ordered Sn$_{0.5}$Ge$_{0.5}$Te (Pmc2$_{1}$), freestanding sheet, 1-layer-thick film / rVV10 / cleaving energy 0.5 J m-2